formula	system	method	remark	binding energy offset of the hafnium 4f7/2 photoemission peak from the substrate's own peak [eV]	Hf 4f7/2 core-level shift excluding final-state screening, relative to the same line of the substrate [eV]	final-state contribution to the Hf 4f7/2 core-level shift relative to the substrate peak [eV]
bare monoclinic HfO2(-111)	surface Hf atom (bonded to 6 O, and to Si of the adsorbate; 1.3 Å below the adsorbate-free surface's top heavy atom) beside reacted Si2H6 (split into SiH3 (on O) and SiH3 (on Hf)), coverage 0.76 per nm²	r2SCAN ΔSCF on r2SCAN+rVV10 geometries	its lab check passed, but had no case like this; other products may be lower; less sure for a transition metal in a compound	-0.26	-0.16	-0.10